Computed values

[hybrid DFT (HSE06)] barium magnesium bismuth antimonide (Ba₅MgBi₂Sb₂) (No. 8): computed least direct gap = 1.17 eV, density = 5.19 g/cm³, energy above competing phases = 58 meV/atom
[DFT (r2SCAN)] tantalum cobalt boride (Ta₂Co₂₁B₆) (No. 225) (remark: the crystal is unstable): energy given off on taking up solid S = 1.32 eV per S atom
[r²SCAN+D4] SeIBr (No. 33): net moment = 0.00 μB per atom
[DFT (r2SCAN)] LaPtZnSi2 (I4mm): energy of formation = -0.82 eV per atom